First-principles data

cubic ordered Cd0.75Hg0.25Se (Pm-3m, #221) by SevenNet-0 (machine-learned potential) (remark: doubtful: the cell and its end members may not have kept one structure) -> energy of mixing ΔE_mix (reference states: CdSe and HgSe, both in space group Fm-3m) 5.912 meV per atom
CdHgSe2 (P4/mmm) by vdW-DF-cx (remark: doubtful) -> energy of mixing ΔE_mix (reference states: CdSe and HgSe, both in space group Fm-3m) 4.190 meV per atom